Crystal, Symmetry, System, Functional, Remark, Result, experiment
Ni2PdPtGe4, Pm, (001) plane strained biaxially by +2%, LDA, -, calculated band gap 0.00 eV, -
BiFeO3, P4mm, -, LDA, not the ground state, net magnetic moment μ 1.00 Bohr magnetons per atom, "BiFeO3 (perovskite): saturation moment per atom = 0.01 μB (in a saturating field, 5 K, weak ferromagnetism of canted antiferromagnet, epitaxial film, SQUID magnetometry)"